Calculated properties

Q: What does DFT (PBE) give for trigonal Hg2CdSTe2 [P3m1]?
A: The volume is 33.0 Å³/atom.

Task: estimate the PW91 result for SrCo2As2 [I4/mmm].
Answer: net magnetic moment μ 0.20 μ_B/atom

Q: What does PET-MAD-S 1.6 (machine-learned potential) give for trigonal BiInCuPd [P3m1]?
A: The arithmetic mean of the Voigt and Reuss shear moduli is 21.08 GPa, the Hill Young's modulus E_H is 58.37 GPa, the elastic constant C11 is 101.1 GPa, the elastic constant C12 is 82.20 GPa, the elastic constant C13 is 66.79 GPa and the elastic constant C33 is 125.5 GPa.

Q: What does rev-vdW-DF2 give for monoclinic PtSnSe2S2 [P21/m] (2 + 2 superlattice)?
A: The formation energy per atom is -0.42 eV/atom.

Task: estimate the rev-vdW-DF2 result for a sheet of TaS2.
Answer: D(E) averaged from about 0.2 eV below to about 0.2 eV above E_F 0.523 states/eV per atom

Q: What does HSEsol give for tetragonal In2PAs [P-4m2]?
A: The calculated band-gap energy is 0.75 eV.

Task: estimate the r2SCAN meta-GGA result for orthorhombic Pt2GeSi [Pmc21].
Answer: lattice parameter a 3.661 Å, unit-cell edge length b 6.051 Å, unit-cell edge length c 5.703 Å, density 12.90 g/cm^3, average nearest-neighbour interatomic distance 2.432 Å and mean interatomic distance between platinum and its 10 nearest neighbouring atoms 2.719 Å

Task: estimate the rev-vdW-DF2 result for an isolated sheet of GeSb2S4 (two layers, turned 180°, S over S) (remark: doubtful).
Answer: E_vac − E_F 6.20 eV

Task: estimate the DFT (PBEsol) result for trigonal AgCuLi2F4 [P-3m1] (2 + 2 superlattice).
Answer: volume 10.0 Å³/atom

Q: What does DFT (PBEsol) give for monoclinic PdPtSe4 [P2/m]?
A: The volume is 19.5 Å³/atom.

Task: estimate the RPBE result for orthorhombic Rh2SiGe [Pmc21] (3 + 3 superlattice) (remark: doubtful: it includes the strain energy of another functional's geometry).
Answer: formation energy per atom -0.59 eV/atom

Q: What does DFT (PBEsol) give for trigonal GaIn2P2Sb [P3m1]?
A: The formation energy per atom is -0.11 eV/atom.

Task: estimate the DFT (PBE) result for 2H-AlAuO2 [P63/mmc].
Answer: volume 11.5 Å³/atom

Task: estimate the DFT (PBEsol) result for rhombohedral ZnCdAsI [R3m].
Answer: formation energy per atom -0.23 eV/atom

Task: estimate the DFT (PBE) result for tetragonal CrW2NbAs2 [P4mm].
Answer: D(E) averaged from about 0.4 eV below to about 0.4 eV above E_F 0.602 states/eV per atom

Task: estimate the DFT (PBEsol) result for hexagonal GeSi2C3 [P63mc].
Answer: hole eff. mass (directional harmonic avg.) 0.578 m_e